Computed values

| compound | system | theory | remark | result |
|---|---|---|---|---|
| gas-phase reaction MoO2Cl2 + NH3 → MoO2Cl(NH2) + HCl | - | CCSD(T)//PBE0-D3(BJ) | not checked against measurements; the barrier from the reactants' complex may be much higher | one-step activation enthalpy at 298 K relative to the separated reactants 69.6 kJ/mol |
| COS on an initially clean (100) surface of TiN | associative (non-dissociative) adsorption at 0.86 nm⁻² | rev-vdW-DF2 | the same calculation in r2SCAN+rVV10 missed its lab check | adsorption energy, defined as E(adsorbate/surface) − E(surface) − E(free adsorbate) -1.27 eV |
| H2S adsorbed on hydroxylated monoclinic HfO2(001), with 7.6 bridging OH per nm² | coverage 0.95 per nm², intact | r2SCAN+rVV10 | - | min. d(S–Hf), adsorbate S to surface Hf 2.87 Å; shortest donor-H-to-acceptor distance in S-H···O hydrogen bonds from the adsorbate 2.07 Å; largest S-H bond length change upon adsorption 0.015 Å |
| surface-fluorinated α-Al₂O₃(0001), 15.3 F nm⁻² | ligand transfer F* + BCl3 → Cl* + BFCl2, which hands Cl to a top Al atom (originally bonded to 3 O and 3 F; already with 1 Cl in place of as many F), 1.37 nm² slab cell | r2SCAN+rVV10 | not checked against measurements; a surface atom is also pulled from its site | reaction energy to the adsorbed products, referenced to the separated reactants, excluding desorption 1.80 eV |